Crystal & System & Functional & Remark & Result \\
\hline
Cd-substituted GaAs (F-43m, 3.7% Cd occupancy on the Ga site, 8.1×10²⁰ cm⁻³) & neutral dopants arranged periodically, fixed undoped r2SCAN cell, without spin-orbit interaction & LAK on r2SCAN geometries & not checked against measurements & E$_F$ depth below E$_V$ (undoped host in the RBA, same hole density p) 0.247 eV; rigid-band density of states at the Fermi level of the undoped host at the same hole concentration 5.2e+21 per eV per cm³ \\
Mg-substituted InAs (F-43m, 3.12% Mg occupancy on the In site, 5.6×10²⁰ cm⁻³) & neutral dopants in a periodic supercell, lattice constants fixed at the undoped r2SCAN+rVV10 values, without SOC & TASK on r2SCAN geometries & not checked against measurements & penetration of the Fermi level into the valence band of the impurity-free host with as many holes in a uniform negative background 0.187 eV \\